Relaxed structures from a DFT study of these cases:
- tris(methylcyclopentadienyl)yttrium adsorbed on a full inhibitor layer of (dimethylamino)trimethylsilane (bound by SiMe3(NMe2) → SiC5H14N* + ½ H2; 2.0 per nm²) on bare W(110)
- the reaction Y(MeCp)3 → C18H20Y* + H* (by C-H scission; Y(MeCp)3 = tris(methylcyclopentadienyl)yttrium) at a full inhibitor layer of (dimethylamino)trimethylsilane (bound by SiMe3(NMe2) → SiC5H14N* + ½ H2; 2.0 per nm²) on bare W(110)
- the reaction [C5H14NSi]* + Y(MeCp)3 → MeCp* + [C5H14NSi]Y(MeCp)2* (Y(MeCp)3 = tris(methylcyclopentadienyl)yttrium) at a full inhibitor layer of (dimethylamino)trimethylsilane (bound by SiMe3(NMe2) → SiC5H14N* + ½ H2; 2.0 per nm²) on bare W(110)
- tris(methylcyclopentadienyl)yttrium adsorbed on a full inhibitor layer of (dimethylamino)trimethylsilane (bound by SiMe3(NMe2) → SiC5H14N* + ½ H2; 2.0 per nm²), less one molecule per cell, on bare W(110)
- the reaction Y(MeCp)3 → C18H20Y* + H* (by C-H scission; Y(MeCp)3 = tris(methylcyclopentadienyl)yttrium) at a full inhibitor layer of (dimethylamino)trimethylsilane (bound by SiMe3(NMe2) → SiC5H14N* + ½ H2; 2.0 per nm²), less one molecule per cell, on bare W(110)

They can include metastable forms and reference structures, such as a clean host or a free molecule. Learned potentials proposed many of the starting structures, and made any amorphous part.

A slab (C33H63N3Si3W84Y), relaxed in r2SCAN+rVV10 with the first 42 atoms held:
187
Lattice="12.9382 0 0 -5.9863 11.47 0 0 0 30" pbc="T T F"
W 3.862 0.273 6
W 11.586 0.819 6
W 6.373 1.365 6
W 1.159 1.912 6
W 8.883 2.458 6
W 3.669 3.004 6
W -1.545 3.55 6
W 6.179 4.096 6
W 0.965 4.643 6
W 8.69 5.189 6
W 3.476 5.735 6
W -1.738 6.281 6
W 5.986 6.827 6
W 0.772 7.374 6
W 8.497 7.92 6
W 3.283 8.466 6
W -1.931 9.012 6
W 5.793 9.558 6
W 0.579 10.104 6
W -4.635 10.651 6
W 3.09 11.197 6
W 0 0 8.235
W 7.724 0.546 8.235
W 2.51 1.092 8.235
W 10.235 1.639 8.235
W 5.021 2.185 8.235
W -0.193 2.731 8.235
W 7.531 3.277 8.235
W 2.317 3.823 8.235
W 10.042 4.37 8.235
W 4.828 4.916 8.235
W -0.386 5.462 8.235
W 7.338 6.008 8.235
W 2.124 6.554 8.235
W -3.09 7.101 8.235
W 4.635 7.647 8.235
W -0.579 8.193 8.235
W 7.145 8.739 8.235
W 1.931 9.285 8.235
W -3.283 9.832 8.235
W 4.441 10.378 8.235
W -0.772 10.924 8.235
W -1.539 3.561 10.448
W 3.868 0.276 10.486
W 11.592 0.814 10.47
W 6.374 1.385 10.47
W 1.172 1.91 10.473
W 8.885 2.462 10.489
W 3.662 2.982 10.492
W 6.188 4.111 10.483
W 0.975 4.649 10.495
W 8.687 5.185 10.478
W 3.478 5.724 10.462
W -1.747 6.277 10.471
W 5.978 6.826 10.462
W 0.759 7.351 10.486
W 8.486 7.906 10.468
W 3.274 8.454 10.471
W -1.939 9.02 10.454
W 5.793 9.555 10.451
W 0.58 10.111 10.476
W -4.622 10.669 10.488
W 3.086 11.206 10.473
W 10.297 1.66 12.606
W 5.103 2.183 12.628
W -0.19 2.683 12.63
W 2.357 3.82 12.642
W 4.798 4.914 12.625
W -3.131 7.091 12.595
W 4.574 7.668 12.58
W 7.119 8.77 12.605
W 1.933 9.293 12.599
W -3.278 9.793 12.604
W -0.712 10.923 12.588
W 6.949 11.429 12.62
W 7.799 0.539 12.739
W 7.568 3.273 12.682
W 9.99 4.401 12.724
W -0.431 5.422 12.691
W 7.279 6.065 12.708
W -0.553 8.188 12.661
W 4.41 10.36 12.671
W 2.552 1.053 12.828
W 2.105 6.528 12.805
C 1.397 2.658 14.379
C 0.225 6.817 14.446
C 9.443 0.477 14.451
H 10.223 1.32 14.595
H 0.301 2.977 14.559
H -0.317 7.828 14.637
H 4.141 11.031 14.627
C 8.977 4.01 14.719
H 7.973 3.476 14.769
H 1.93 3.584 14.751
C -0.455 5.619 14.993
H 5.008 5.64 15.029
C 1.613 6.729 14.998
H -4.022 9.951 15.049
H 6.805 10.963 15.044
H -1.523 5.608 15.117
N 7.049 6.16 15.098
H -2.744 7.455 15.082
H 7.481 8.239 15.111
H 1.282 9.626 15.096
N 2.886 0.378 15.177
H 4.977 0.447 15.192
H 2.18 7.632 15.185
H 5.761 7.823 15.238
H -2.243 9.926 15.177
H 9.621 3.308 15.266
H 6.095 4.276 15.391
H 4.208 2.002 15.502
H 3.557 9.106 15.542
C -3.155 10.426 15.53
H 6.588 1.682 15.577
C 5.92 5.336 15.574
C 6.768 7.534 15.556
C 4.138 0.928 15.705
Si 1.491 1.339 15.681
Si 8.608 5.52 15.749
C -0.01 0.251 15.834
H 12.037 0.877 15.83
C 0.399 5.063 16.01
C 1.608 5.698 16.019
C -3.174 6.981 15.978
Si 8.724 0.577 16.192
C 1.159 9.801 16.178
H 3.424 4.608 16.335
H 0.311 10.472 16.301
C 7.18 1.568 16.485
H -3.738 7.751 16.512
H 0.125 4.228 16.644
H 5.737 5.504 16.644
H -2.343 6.689 16.625
H 0.924 8.824 16.632
C 3.471 9.417 16.595
H -3.233 10.279 16.618
H 6.835 7.611 16.654
H 4.216 0.755 16.788
H 7.476 2.56 16.825
C 2.799 5.358 16.84
N 2.37 10.379 16.787
H 6.987 11.181 16.789
H 4.423 9.842 16.913
H 3.44 6.229 16.994
H 10.328 2.223 17.106
H 3.285 8.498 17.183
H 6.572 1.117 17.275
C 9.964 1.244 17.434
C 1.795 1.959 17.429
H 2.598 2.691 17.506
H 10.836 0.614 17.599
C 8.323 5.054 17.564
H -1.175 9.182 17.58
H 7.513 4.346 17.74
H 0.886 2.411 17.837
H 2.516 4.954 17.815
H 9.242 4.608 17.959
H 2.046 1.109 18.074
H 8.119 5.944 18.169
H -0.242 6.584 18.296
H 5.199 7.741 18.3
H 9.46 1.39 18.394
C -0.827 9.363 18.586
H 5.12 0.117 18.756
H 5.042 10.433 18.988
Y 1.795 9.64 19.082
C -0.661 10.624 19.201
H 4.267 6.6 19.274
C -0.577 6.874 19.296
C 4.873 7.507 19.315
H -1.612 6.531 19.399
C -0.485 8.351 19.521
C 4.353 10.023 19.71
H 5.771 7.272 19.894
C 4.137 8.646 19.946
H 0.02 6.325 20.026
C -0.228 10.404 20.531
C 3.569 10.77 20.628
H 9.535 0.377 20.719
C -0.134 9.006 20.727
C 3.198 8.546 21.005
H -0.032 11.167 21.269
H 2.839 7.621 21.436
C 2.873 9.852 21.442
H 0.166 8.51 21.639
H 2.196 10.102 22.244

A slab (C15H42N3Si3W84), relaxed in r2SCAN+rVV10 with the first 42 atoms held:
147
Lattice="12.9382 0 0 -5.9863 11.47 0 0 0 25" pbc="T T F"
W 3.862 0.273 6
W 11.586 0.819 6
W 6.373 1.365 6
W 1.159 1.912 6
W 8.883 2.458 6
W 3.669 3.004 6
W -1.545 3.55 6
W 6.179 4.096 6
W 0.965 4.643 6
W 8.69 5.189 6
W 3.476 5.735 6
W -1.738 6.281 6
W 5.986 6.827 6
W 0.772 7.374 6
W 8.497 7.92 6
W 3.283 8.466 6
W -1.931 9.012 6
W 5.793 9.558 6
W 0.579 10.104 6
W -4.635 10.651 6
W 3.09 11.197 6
W 0 0 8.235
W 7.724 0.546 8.235
W 2.51 1.092 8.235
W 10.235 1.639 8.235
W 5.021 2.185 8.235
W -0.193 2.731 8.235
W 7.531 3.277 8.235
W 2.317 3.823 8.235
W 10.042 4.37 8.235
W 4.828 4.916 8.235
W -0.386 5.462 8.235
W 7.338 6.008 8.235
W 2.124 6.554 8.235
W -3.09 7.101 8.235
W 4.635 7.647 8.235
W -0.579 8.193 8.235
W 7.145 8.739 8.235
W 1.931 9.285 8.235
W -3.283 9.832 8.235
W 4.441 10.378 8.235
W -0.772 10.924 8.235
W 5.804 9.544 10.441
W 3.868 0.273 10.476
W 11.589 0.822 10.471
W 6.371 1.379 10.465
W 1.169 1.923 10.483
W 8.884 2.459 10.487
W 3.666 2.99 10.483
W -1.546 3.548 10.462
W 6.181 4.11 10.478
W 0.962 4.64 10.473
W 8.682 5.181 10.488
W 3.47 5.717 10.47
W -1.747 6.265 10.474
W 5.978 6.824 10.472
W 0.778 7.389 10.472
W 8.486 7.904 10.472
W 3.282 8.469 10.478
W -1.934 9.017 10.461
W 0.587 10.112 10.487
W -4.626 10.669 10.471
W 3.077 11.186 10.473
W 0.024 0.018 12.606
W 10.282 1.647 12.615
W 5.067 2.177 12.612
W 4.783 4.903 12.614
W -0.432 5.499 12.592
W 2.103 6.555 12.612
W -3.117 7.087 12.621
W 4.588 7.656 12.603
W -0.597 8.197 12.615
W 7.127 8.767 12.597
W -3.274 9.809 12.606
W 4.439 10.342 12.615
W -0.731 10.916 12.604
W 7.779 0.509 12.677
W -0.207 2.72 12.668
W 7.558 3.257 12.668
W 2.275 3.824 12.707
W 9.986 4.385 12.727
W 7.303 6.058 12.743
W 2.527 1.05 12.758
W 1.88 9.24 12.81
C 9.478 0.249 14.304
H 4.346 10.908 14.466
C 1.008 3.405 14.602
H -0.136 3.484 14.594
H 7.892 3.304 14.718
C 8.929 3.786 14.653
H 10.04 1.119 14.751
H 1.223 4.399 15.029
H 4.752 0.848 15.103
N 7.189 6.102 15.144
N 2.657 0.962 15.155
H 9.525 3.033 15.187
H 5.09 5.843 15.151
H -2.735 7.238 15.207
N 1.835 9.374 15.215
H 4.123 2.493 15.307
H 6.204 7.964 15.308
H 7.973 8.068 15.3
H -2.666 10.43 15.258
H 12.464 0.358 15.44
H 6.009 4.347 15.398
H 2.18 7.305 15.421
H 0.036 8.275 15.392
H -0.18 10.034 15.377
H -4.422 10.627 15.397
H 3.645 8.292 15.472
C 3.981 1.448 15.6
C 5.975 5.41 15.642
H 6.653 1.203 15.669
C 7.124 7.486 15.666
C 0.455 9.226 15.742
Si 2.508 11.001 15.72
C -3.464 11.055 15.684
Si 1.36 2.051 15.805
Si 8.681 5.261 15.751
C 2.606 8.242 15.795
C -2.873 6.493 16.001
H -1.924 5.951 16.071
C -0.136 1.017 16.245
C 7.249 0.716 16.438
H 11.975 1.701 16.465
H 4.1 1.352 16.687
H 5.869 5.537 16.727
H 7.119 7.493 16.766
H 0.457 9.224 16.842
H 4.565 10.051 16.823
H -3.363 11.045 16.78
H 7.833 1.49 16.947
H -3.033 7.031 16.942
H 2.551 8.247 16.89
H 0.043 0.411 17.138
C 3.722 10.679 17.119
H 6.591 0.258 17.18
H 2.776 3.511 17.276
H 10.115 0.172 17.441
C 1.959 2.8 17.422
H 7.559 3.86 17.522
C 8.322 4.64 17.497
H 1.124 3.349 17.868
H 9.243 4.212 17.905
H 3.242 10.221 17.987
H 2.282 2.052 18.15
H 8.014 5.439 18.177

A slab (C28H49N2Si2W84Y), relaxed in r2SCAN+rVV10 with the first 42 atoms held:
166
Lattice="12.9382 0 0 -5.9863 11.47 0 0 0 27.5" pbc="T T F"
W 3.862 0.273 6
W 11.586 0.819 6
W 6.373 1.365 6
W 1.159 1.912 6
W 8.883 2.458 6
W 3.669 3.004 6
W -1.545 3.55 6
W 6.179 4.096 6
W 0.965 4.643 6
W 8.69 5.189 6
W 3.476 5.735 6
W -1.738 6.281 6
W 5.986 6.827 6
W 0.772 7.374 6
W 8.497 7.92 6
W 3.283 8.466 6
W -1.931 9.012 6
W 5.793 9.558 6
W 0.579 10.104 6
W -4.635 10.651 6
W 3.09 11.197 6
W 0 0 8.235
W 7.724 0.546 8.235
W 2.51 1.092 8.235
W 10.235 1.639 8.235
W 5.021 2.185 8.235
W -0.193 2.731 8.235
W 7.531 3.277 8.235
W 2.317 3.823 8.235
W 10.042 4.37 8.235
W 4.828 4.916 8.235
W -0.386 5.462 8.235
W 7.338 6.008 8.235
W 2.124 6.554 8.235
W -3.09 7.101 8.235
W 4.635 7.647 8.235
W -0.579 8.193 8.235
W 7.145 8.739 8.235
W 1.931 9.285 8.235
W -3.283 9.832 8.235
W 4.441 10.378 8.235
W -0.772 10.924 8.235
W -1.552 3.56 10.444
W 3.875 0.268 10.462
W 11.594 0.829 10.485
W 6.367 1.378 10.466
W 1.16 1.896 10.474
W 8.884 2.457 10.487
W 3.66 2.991 10.478
W 6.184 4.112 10.478
W 0.954 4.628 10.477
W 8.679 5.183 10.489
W 3.473 5.729 10.461
W -1.747 6.266 10.47
W 5.977 6.827 10.472
W 0.777 7.385 10.48
W 8.485 7.901 10.468
W 3.279 8.466 10.48
W -1.935 9.015 10.468
W 5.809 9.563 10.454
W 0.582 10.107 10.492
W -4.617 10.656 10.464
W 3.074 11.181 10.468
W 10.249 1.64 12.585
W 5.073 2.183 12.612
W 2.305 3.862 12.639
W 4.806 4.905 12.611
W -0.424 5.455 12.615
W 2.103 6.535 12.625
W -3.101 7.077 12.611
W 4.591 7.655 12.607
W -0.592 8.192 12.624
W 7.128 8.748 12.597
W -3.274 9.797 12.591
W 4.414 10.343 12.611
W -0.752 10.92 12.619
W 7.761 0.499 12.671
W 2.533 1.081 12.737
W -0.221 2.752 12.728
W 7.556 3.255 12.673
W 9.99 4.377 12.721
W -5.962 11.43 12.746
W 7.315 6.048 12.754
W 1.873 9.225 12.822
C 9.438 0.252 14.303
H 4.257 10.875 14.48
C 1.449 2.634 14.552
H 7.92 3.278 14.724
C 8.959 3.754 14.651
C 1.409 0.289 14.768
H 9.997 1.112 14.76
C -0.001 2.256 14.824
C -0.006 0.746 14.852
C 2.338 1.448 14.857
H 1.816 3.61 14.909
N 7.272 6.115 15.149
H -4.287 10.791 15.149
H 9.558 2.998 15.178
H 5.17 5.954 15.192
N 1.887 9.342 15.221
H -2.648 7.181 15.267
H 6.361 8.01 15.341
H 8.133 8.049 15.315
H 12.196 0.204 15.444
H 4.179 2.38 15.42
H 6.016 4.415 15.416
H 2.476 7.328 15.446
H -0.195 9.752 15.405
H 6.181 0.738 15.537
H -0.637 2.842 15.486
H 0.243 8.041 15.488
H 3.817 8.481 15.456
H 4.112 0.631 15.718
C 6.039 5.477 15.667
C 7.267 7.496 15.684
Si 2.387 11.034 15.684
C 3.538 1.554 15.755
Si 8.736 5.224 15.757
C 2.795 8.314 15.798
C 0.544 9.05 15.79
H -1.838 5.828 16.018
C -2.773 6.396 16.022
H 0.621 4.935 16.074
H 3.369 4.774 16.171
H -2.869 9.779 16.171
C 6.96 0.615 16.285
H 7.368 1.61 16.492
H 5.961 5.605 16.753
H 7.273 7.492 16.785
H 7.261 9.968 16.829
H 3.381 1.756 16.854
H 2.757 8.331 16.895
H 0.569 9.096 16.889
C 0.737 4.447 17.035
H -2.878 6.874 17.002
H 4.456 10.356 16.951
Y 1.105 1.728 17.124
H 6.543 0.221 17.217
C -2.723 10.004 17.232
C 3.537 10.906 17.169
C 3.299 4.726 17.262
H -1.792 10.566 17.329
H 9.803 0.455 17.457
H 7.551 3.839 17.505
C 8.33 4.604 17.495
H -1.362 3.947 17.592
H 4.112 4.094 17.629
H 3.483 5.738 17.637
C -5.245 10.566 17.619
C 1.961 4.235 17.707
H -2.567 9.046 17.736
C -0.307 3.92 17.83
H 9.232 4.159 17.929
C -3.865 10.734 17.864
H 3.065 10.442 18.04
H 8.022 5.409 18.169
C 6.967 11.301 18.593
H 5.892 11.336 18.69
C 1.664 3.577 18.931
C 2.241 0.12 18.993
C 0.263 3.402 19.012
H 3.176 0.419 19.449
C 0.953 0.433 19.46
H 2.386 3.3 19.686
H -0.284 2.964 19.831
H 0.725 1.036 20.323

A slab (C28H49N2Si2W84Y), relaxed in r2SCAN+rVV10 with the first 42 atoms held:
166
Lattice="12.9382 0 0 -5.9863 11.47 0 0 0 27.5" pbc="T T F"
W 3.862 0.273 6
W 11.586 0.819 6
W 6.373 1.365 6
W 1.159 1.912 6
W 8.883 2.458 6
W 3.669 3.004 6
W -1.545 3.55 6
W 6.179 4.096 6
W 0.965 4.643 6
W 8.69 5.189 6
W 3.476 5.735 6
W -1.738 6.281 6
W 5.986 6.827 6
W 0.772 7.374 6
W 8.497 7.92 6
W 3.283 8.466 6
W -1.931 9.012 6
W 5.793 9.558 6
W 0.579 10.104 6
W -4.635 10.651 6
W 3.09 11.197 6
W 0 0 8.235
W 7.724 0.546 8.235
W 2.51 1.092 8.235
W 10.235 1.639 8.235
W 5.021 2.185 8.235
W -0.193 2.731 8.235
W 7.531 3.277 8.235
W 2.317 3.823 8.235
W 10.042 4.37 8.235
W 4.828 4.916 8.235
W -0.386 5.462 8.235
W 7.338 6.008 8.235
W 2.124 6.554 8.235
W -3.09 7.101 8.235
W 4.635 7.647 8.235
W -0.579 8.193 8.235
W 7.145 8.739 8.235
W 1.931 9.285 8.235
W -3.283 9.832 8.235
W 4.441 10.378 8.235
W -0.772 10.924 8.235
W -1.925 9.002 10.444
W 5.803 9.548 10.44
W 3.862 0.256 10.466
W 11.601 0.829 10.488
W 6.366 1.382 10.455
W 1.173 1.917 10.48
W 8.885 2.468 10.476
W 3.662 2.994 10.481
W -1.54 3.553 10.459
W 6.183 4.118 10.493
W 0.944 4.626 10.475
W 8.68 5.189 10.489
W 3.468 5.719 10.486
W -1.752 6.266 10.468
W 5.97 6.814 10.481
W 0.78 7.384 10.476
W 8.495 7.912 10.482
W 3.279 8.471 10.477
W 0.59 10.113 10.483
W -4.639 10.665 10.463
W 3.078 11.191 10.47
W 10.241 1.651 12.58
W 5.067 2.136 12.581
W -0.388 5.458 12.594
W 2.074 6.569 12.611
W -3.095 7.097 12.63
W 4.591 7.682 12.617
W -0.583 8.199 12.593
W 7.1 8.737 12.587
W 4.429 10.351 12.624
W -0.713 10.906 12.591
W -5.983 11.464 12.624
W 7.785 0.532 12.667
W 2.551 1.028 12.712
W 7.556 3.275 12.664
W 2.339 3.74 12.711
W 9.987 4.392 12.698
W 4.756 4.893 12.723
W -3.301 9.834 12.653
W -0.195 2.748 12.782
W 7.28 6.05 12.755
W 1.89 9.264 12.813
H 3.763 6.413 13.693
C 9.431 0.308 14.3
H -1.463 2.967 14.297
H -3.257 9.801 14.494
H 4.27 10.942 14.484
C 8.973 3.888 14.647
C 3.435 4.112 14.622
C -3.611 11.019 14.638
H 9.989 1.174 14.742
H 7.878 3.579 14.733
H -2.549 7.46 14.857
H 4.931 2.475 15.057
H 8.101 8.254 15.101
H 7.179 10.503 15.145
C -0.711 2.968 15.182
H 9.475 3.111 15.238
N 7.344 6.271 15.163
N 1.937 9.43 15.244
H 4.39 0.282 15.267
H -0.202 5.139 15.328
H 1.995 5.658 15.35
H 6.334 8.115 15.276
C 4.233 3.216 15.439
H -0.159 9.748 15.436
C 3.355 0.148 15.533
H 6.236 0.87 15.487
H 5.27 5.997 15.469
H 2.665 7.467 15.478
H 0.355 8.058 15.503
H 3.917 8.696 15.489
C -4.828 10.962 15.47
Y 1.715 2.45 15.646
C 2.745 4.922 15.603
Si 8.89 5.462 15.648
C 7.299 7.687 15.578
H 6.235 4.54 15.675
C -2.736 6.793 15.72
Si 2.405 11.125 15.704
C -0.355 4.192 15.836
C 2.906 8.467 15.828
C 0.612 9.077 15.813
C 6.216 5.611 15.853
H -1.778 6.334 15.963
H 11.831 0.959 16.05
C -0.827 1.988 16.211
C 6.965 0.695 16.273
H -3.01 7.465 16.543
H 7.369 1.668 16.572
H 7.39 7.787 16.67
C 2.803 0.312 16.812
C 4.037 3.465 16.803
C -4.536 11.326 16.782
C 3.078 4.514 16.892
H 6.264 5.8 16.933
H 2.865 8.483 16.924
H 0.634 9.118 16.912
H 4.445 10.485 17.04
H 6.483 0.245 17.145
C -0.18 3.959 17.199
C 3.519 11.037 17.218
C -0.446 2.578 17.428
H 9.775 0.59 17.499
C 8.791 4.918 17.452
H 8.048 4.134 17.615
H 3.331 0.633 17.7
H 9.768 4.498 17.715
H 5.163 1.902 17.763
H 2.705 4.927 17.82
H 0.585 5.868 17.817
H 6.497 11.228 17.801
C 4.781 2.901 17.967
C -5.378 11.085 17.991
H 8.585 5.738 18.147
H 3.016 10.582 18.076
H 5.645 3.53 18.215
C 0.088 4.993 18.243
H 7.692 10.049 18.323
H -0.436 2.102 18.399
H -0.852 5.339 18.686
H 0.899 0.26 18.821
H 4.152 2.856 18.859
H 0.706 4.608 19.057
